First-principles data

Calculations on the 180° domain wall on (010) in polar orthorhombic (Pca21) HfO2 (with the tetragonal pattern reversed and the polar layers in register, which is locally Pbca, at +1% biaxial strain across the polar axis) with r2SCAN+rVV10 (remark: not checked against measurements) yield a DW energy of -16.9 mJ/m², a domain-wall migration barrier for a one-step move of the whole wall, oxygen crossing the cation plane of 248.1 mJ/m², a change in polarization across the wall, with oxygen crossing the cation plane of 138.1 μC/cm² and a domain-wall expansion (wall-normal) of -3 pm.